Cu<sub>3</sub>TaS<sub>2</sub>Te<sub>2</sub> (Cmm2) by PET-OMat-S (machine-learned potential) → G<sub>VRH</sub> 21.61 GPa, polycrystalline Young's modulus (Hill) 53.62 GPa
LiSr<sub>3</sub>CaGaAs<sub>4</sub> (Cm) by PET-OMat-S (machine-learned potential) → G<sub>VRH</sub> 22.43 GPa, polycrystalline Young's modulus (Hill) 56.01 GPa, highest Gamma-point phonon wavenumber of the calculated cell 443.8 cm^-1, energy of mixing ΔE<sub>mix</sub> (reference states: LiCa<sub>4</sub>GaAs<sub>4</sub> and LiSr<sub>4</sub>GaAs<sub>4</sub>, both in space group Cm) -11.88 meV per atom